A neutral Al-on-Ga antisite (site 1 of 3) in AlGa3N2P2 (space group P3m1) (under +2.4% of biaxial strain in the (0001) plane, 32-atom cell) was studied in r2SCAN+D4, where its electronic density of states near the Fermi level (within about 0.4 eV) equals 0.048 states/eV per atom.

An ultrathin sheet of In₆TeSe₃S₂ was studied in HSE06@PBE, where its calculated largest energy gap near the Fermi level equals 2.485 eV and its calculated energy of the lowest unoccupied state relative to the highest occupied state equals 2.485 eV.

A (112̄0) thin film of ordered In₀.₅Ga₀.₅N (~8 Å thick, indexed on the ordered crystal's axes) was studied in DFT (PBEsol), where its EA equals 4.7 eV.

lacunar spinel Mo₄GaSe₈ was studied in DFT (PBEsol) (remark: doubtful), where its electronic density of states near the Fermi level (within about 0.4 eV) equals 0.378 states/eV per atom and its spin polarisation near the Fermi level equals -20.09 %.

Within DFT (PBE), a neutral Cu vacancy (VCu) in Mg₂Cu₃Zn (space group R3̄m) (24-atom simulation cell) is found to have a mean radial displacement of the defect's first coordination shell (positive outward) of -0.048 angstrom and a maximum host-atom displacement Δr_max of 0.095 angstrom.

Cu₂BiSbS₄ (space group Pmn2₁) was studied in DFT (PBEsol), where its mass density equals 5.917 g/cc, its average nearest-neighbor distance ⟨d_NN⟩ equals 2.334 angstrom, its a-axis length equals 3.818 angstrom, its unit-cell parameter b equals 6.081 angstrom, its c lattice constant equals 14.17 angstrom and its mean nearest-neighbour (NN) distance of bismuth for a coordination number of 3 equals 2.634 angstrom.

Within PBEsol+U, a neutral Ni vacancy (VNi) in NiO (space group R3̄m) (28-atom simulation cell) is found to have a net μ_spin per cell of 0.000 μ_B and a max. atomic spin moment m_s of 1.663 μ_B.

An ultrathin sheet of AlIn₅Te₃Se₃ was studied in DFT (PBEsol), where its formation energy from the elements equals -0.4 eV/atom.

ordered PdTe₀.₅S₁.₅ (space group P2₁) was studied in DFT (PBE), where its volume equals 19 Å^3/atom.

Within DFT (PBEsol), a neutral Zn vacancy (VZn) in Cu₇Zn (space group P2/m) (32-atom simulation cell) is found to have an electronic density of states near the Fermi level (within about 0.4 eV) of 0.313 states/eV per atom.

Within DFT (PBE), C on a lattice site (CSi) in diamond cubic Si (space group Fd3̄m) (1 out of 54) is found to have a ΔE_sub of 1.6 eV.

PtCuAl₄ (space group R3̄m) was studied in PET-OMAD-S (machine-learned potential), where its G_VRH equals 43.59 GPa, its Young's modulus (Voigt–Reuss–Hill average) equals 115.1 GPa, its C11 equals 165.1 GPa, its C12 equals 76.06 GPa, its C13 equals 74.26 GPa and its C33 equals 184.9 GPa.